DFT results

When Ni5(SeO3)4Cl2 (P-1, No. 2) is calculated with r2SCAN+U shifted to the HSE06 gap, the onset of direct absorption at 1 per μm is 4.53 eV, the theoretical onset above band gap is 0.35 eV, the onset of direct absorption at 10 per μm is 5.19 eV, the direct absorption at 589 nm is 0.00 per μm and the efficiency of an ideal solar cell 0.5 μm thick by direct absorption is 0.0 %.